When a sheet of BiSbSe<sub>3</sub> (+2% in-plane biaxial strain) is calculated with PBEsol, the valence band maximum below the vacuum level is 5.73 eV. We ran HSE06 on a sheet of CrBr<sub>3</sub> (+1% in-plane biaxial strain) and found that its valence band maximum below the vacuum level is 7.62 eV. When a 2D form of GeBiSbTe4 (+2% biaxial strain in its plane) is calculated with r²SCAN+rVV10 (remark: doubtful), the valence band maximum below the vacuum level is 4.98 eV. When a sheet of Ge<sub>2</sub>SSe (+1.2% in-plane biaxial strain) is calculated with PBE, the valence band maximum below the vacuum level is 4.87 eV. When a free-standing 2D crystal of CdMgCl4 (+3.2% biaxial strain in its plane) is calculated with PBE+D3(BJ), the valence band maximum below the vacuum level is 8.01 eV. When a sheet of SnMg<sub>2</sub>Br<sub>6</sub> is calculated with HSE06, the valence band maximum below the vacuum level is 6.98 eV. When a sheet of Sb2Te3 (+1% biaxial strain in its plane) is calculated with PBE, the valence band maximum below the vacuum level is 5.07 eV. When a sheet of GaSe (on the lattice of GaS) is calculated with PBEsol, the valence band maximum below the vacuum level is 5.75 eV.